First-principles data

Crystal; Space group; Method; Result
Y4SbPTe2; P2/m; r²SCAN+rVV10; "Fermi-level DOS projected onto Y 4d orbitals (per eV per Y atom) 0.67; Fermi-level DOS projected onto Sb 5s orbitals (per eV per Sb atom) 0.004; Fermi-level DOS projected onto Sb 5p orbitals (per eV per Sb atom) 0.088; Fermi-level DOS projected onto P 3p orbitals (per eV per P atom) 0.058; Fermi-level DOS projected onto Te 5s orbitals (per eV per Te atom) 0.004; Fermi-level DOS projected onto Te 5p orbitals (per eV per Te atom) 0.089"
Sn4Fe; P4/mmm; DFT-r2SCAN; "Fermi-level DOS projected onto Fe 3d orbitals (per eV per Fe atom) 0.60; Fermi-level DOS projected onto Sn 5s orbitals (per eV per Sn atom) 0.050; Fermi-level DOS projected onto Sn 5p orbitals (per eV per Sn atom) 0.22"